First-principles data

When H2 adsorbed on TiN(111), with a full layer of O in the places of the next N, and H on one O in three, carrying the product of O-H* + CoCp(CO)2 → O-Co(CO)2* + CpH (0.93 nm² cell) is calculated with r²SCAN+rVV10 (remark: includes a rearrangement of the surface; the precursor's own reaction is doubtful), the Δμ per cell on adsorption (positive for positive end outward) is -0.12 e Å, the adsorption-induced change in work function, ΔW is 0.23 eV, the zero-point energy (ZPE) contribution to the adsorption energy is 0.14 eV and the harmonic ΔS of adsorption at 250 °C and 1 bar is -115 J/(mol K).

When H2 adsorbed on Si(100)-(2×1), with one H on each dimer atom, carrying the product of Mo(PhEt)2 → Mo(PhEt)* + PhEt (with further changes of bonds) (1.18 nm² cell) is calculated with r²SCAN+rVV10 (remark: the precursor's own reaction is doubtful), the Δμ per cell on adsorption (positive for positive end outward) is 0.00 e Å, the zero-point energy (ZPE) contribution to the adsorption energy is 0.06 eV and the harmonic ΔS of adsorption at 250 °C and 1 bar is -81 J/(mol K).

We ran r²SCAN+rVV10 on tetrakis(ethylmethylamido)hafnium adsorbed on alpha-cristobalite SiO2(101) with 4.9 surface hydroxyls per nm² present as single silanols (1.63 nm² cell) and found that its Δμ per cell on adsorption (positive for positive end outward) is 0.82 e Å, its zero-point energy (ZPE) contribution to the adsorption energy is 0.05 eV and its harmonic ΔS of adsorption at 250 °C and 1 bar is -235 J/(mol K).

We ran r²SCAN+rVV10 on triisobutylaluminium adsorbed on clean Cu(111) (1.48 nm² cell) and found that its Δμ per cell on adsorption (positive for positive end outward) is 0.37 e Å, its adsorption-induced change in work function, ΔW is -0.45 eV, its zero-point energy (ZPE) contribution to the adsorption energy is -0.13 eV and its harmonic ΔS of adsorption at 250 °C and 1 bar is -202 J/(mol K).

When H2 adsorbed on amorphous Ta2O5 with 4.7 OH per nm², carrying the product of O-H* + Mo(NMe2)4 → O-Mo(NMe2)3* + HNMe2 (with further changes of bonds) (1.27 nm² cell) is calculated with r²SCAN+rVV10 (remark: one patch of a glass that a learned potential made; the precursor's own reaction is doubtful; the slab has a lower form), the Δμ per cell on adsorption (positive for positive end outward) is 0.05 e Å, the zero-point energy (ZPE) contribution to the adsorption energy is 0.07 eV and the harmonic ΔS of adsorption at 250 °C and 1 bar is -86 J/(mol K).

We ran r²SCAN+rVV10 on MoCl5 adsorbed on hydroxylated rutile SnO2(110) (4.7 terminal and 4.7 bridging OH per nm²) (1.29 nm² cell) (remark: includes a surface proton's move; sensitive to the slab's thickness) and found that its Δμ per cell on adsorption (positive for positive end outward) is -0.99 e Å, its zero-point energy (ZPE) contribution to the adsorption energy is 0.00 eV and its harmonic ΔS of adsorption at 250 °C and 1 bar is -192 J/(mol K).

We ran r²SCAN+rVV10 on (cyclopentadienyl)tris(dimethylamido)hafnium adsorbed on amorphous HfO2 with 6.7 F per nm² (1.19 nm² cell) (remark: one patch of a glass that a learned potential made; the slab has a lower form) and found that its Δμ per cell on adsorption (positive for positive end outward) is 0.86 e Å, its zero-point energy (ZPE) contribution to the adsorption energy is 0.20 eV and its harmonic ΔS of adsorption at 250 °C and 1 bar is -292 J/(mol K).

When bis(acetylacetonato)dicarbonylruthenium adsorbed on clean Co(0001) (1.47 nm² cell) is calculated with r²SCAN+rVV10 (remark: crowded by its periodic images; the adsorbed molecule has a nearly broken bond), the Δμ per cell on adsorption (positive for positive end outward) is 0.73 e Å, the adsorption-induced change in work function, ΔW is -0.89 eV, the zero-point energy (ZPE) contribution to the adsorption energy is -0.19 eV and the harmonic ΔS of adsorption at 250 °C and 1 bar is -265 J/(mol K).